Computed values

BeCs$_2$GeSe$_4$ (No. 70) by HSE06 => theoretical E$_g$ (direct) 3.04 eV
Ba$_2$SeZn$_3$ (No. 166), wavelength: 633, thickness: 10 by PBE, for the best-conducting or the mean polarisation => energy of the first plasmon for the polarisation of highest conductivity or averaged over polarisations 9.03 eV
CaLiP (No. 129) by r2SCAN+rVV10 => mass per unit volume 2.27 g cm⁻³, energy above the convex hull of competing phases 18 meV per atom, crystal binding energy relative to isolated atoms 3.65 eV/atom
AlCsO$_4$Si (No. 216) by r2SCAN => mass per unit volume 3.57 g cm⁻³, energy above the convex hull of competing phases 48 meV per atom, crystal binding energy relative to isolated atoms 5.89 eV/atom